Computed values

When one Xe atom in a-GeS₂ (single-cell bottleneck, center-to-nearest-atom distance 2.1 Å in the pristine glass, closest approach 3.35 Å between Xe and S) is calculated with transition-state theory on r2SCAN+rVV10 (remark: not checked against measurements; a learned potential made the glass; bonds of the glass change; the top is approximate, as no saddle converged; uncertain by an order of magnitude or more; a real film may be far more permeable), the log10 permeability coefficient (mol m⁻¹ s⁻¹ Pa⁻¹) for that cell at 25 °C, dilute gas is -29.8, the log10 permeability coefficient (mol m⁻¹ s⁻¹ Pa⁻¹) for that cell at 200 °C, dilute gas is -24.1 and the log10 permeability coefficient (mol m⁻¹ s⁻¹ Pa⁻¹) for that cell at 400 °C, dilute gas is -21.2. When one H2O molecule in a-As₂Se₃ (single-cell bottleneck, center-to-nearest-atom distance 2.18 Å in the pristine glass, closest approach 2.22 Å between H and Se) is calculated with transition-state theory on r2SCAN+rVV10 (remark: not checked against measurements; a learned potential made the glass; may hold only below about 10^3 Pa; a lower path may be missing; uncertain by an order of magnitude or more; a real film may be far more permeable), the log10 permeability coefficient (mol m⁻¹ s⁻¹ Pa⁻¹) for that cell at 25 °C, dilute gas is -20.7.